Simulation summary

| Crystal | Symmetry | System | Theory | Remark | Result |
|---|---|---|---|---|---|
| diamond cubic Si | Fd-3m | Zn on Si's site, charge -1, spin 1/2, about Cs symmetry, nucleus: Si with 4 Si at 2.35 to 2.36 Å, 3.8 Å from the atom with the most spin | PBEsol on HSE06 geometries | - | N↑ − N↓ in the atom's Voronoi cell 0.026 electrons |
| β-Si3N4 | P63/m | Au on Si's site, charge 0, spin 1/2, about C1 symmetry, nucleus: Si with 4 N at 1.69 to 1.74 Å, 1.69 Å from the atom with the most spin, the lower in isotropic coupling's size of 2 such | hybrid DFT (HSE06) | the ground state is unsure | N↑ − N↓ in the atom's Voronoi cell 0.010 electrons; spin-up minus spin-down s occupation in the atom's PAW sphere -0.001 electrons; atomic d spin population ρ_d (PAW sphere) 0.008 electrons |
| 4H-SiC | P6₃mc | Ti at an interstitial site, 4H polytype, charge +2, spin 1, about C3v symmetry, nucleus: C with 4 Si at 1.78 to 1.90 Å, 3.99 Å from the atom with the most spin, mean of 3 alike | r2SCAN on HSE06 geometries | - | N↑ − N↓ in the atom's Voronoi cell 0.009 electrons |
| monoclinic HfO₂ | P2₁/c | Hf-site La, charge 0, spin 1/2, about C1 symmetry, nucleus: Hf with 7 O at 2.02 to 2.46 Å, 2.04 Å from the atom with the most spin | DD-PBE0 on HSE06 geometries | - | N↑ − N↓ in the atom's Voronoi cell -0.014 electrons |